| Compound | System | Functional | Remark | Result |
|---|---|---|---|---|
| bare alpha-Al$_2$O$_3$ (1-102) | C atom (bonded to 2 H, O and C) of intact adsorbed EtOH, surface concentration Γ = 0.82 nm⁻² | r²SCAN on r²SCAN+rVV10 geometries | - | Bader charge of C (ground state) 0.53 e; Bader charge of C (with the core hole, counting its charge) -0.56 e; adsorbate's gain of Bader electrons with the core hole (which overstates the charge transfer) 0.13 |
| hydrogen interstitial defect in a-In-Si-O, In/Si = 14/1 | - | HSE06 hybrid DFT | a learned potential made the glass; not checked against measurements; the RPA puts such levels lower in energy | standard deviation over samples of the transition level (+1/-1, between each charge's most stable site, counting only the hydride at -1) 0.16 eV |